According to LAK, Al on N's site in a stack of amorphous ZrO2 between TiN(001) electrodes with 5.2 more O per nm² (1.8 Å from the electrode's outer plane at interface 1, at a site bonded to 5 Ti, 8.6×10¹³ per cm²) (remark: one site in one model; the defect moves or rebonds away from this site; includes another atom's leaving its site) has a net Bader charge of the Al atom of 2.59 e.

According to r2SCAN+rVV10, a top Al atom (originally bonded to 5 F) carrying 1 CH3COO (the surface has 1 F fewer) on α-AlF3(01-12), 5c site (1.92 nm^2 surface supercell) has a Bader charge on Al of 2.66 e, a sum of the Bader charges of the ligands of -0.83 e, an outward relaxation of the Al atom of 0.18 angstrom, a d_min(Al–surface) of 1.79 angstrom and a number of remaining Al–surface bonds of 5.

According to r2SCAN+rVV10, a neutral Al atom on C's site in clean 2×1-reconstructed diamond(001) (periodic surface cell, 1.01 nm²) (remark: includes a rearrangement of the surface; its electronic state is in doubt) has a Bader charge of the Al atom (in the third atomic layer (under a dimer row)) of 2.44 e.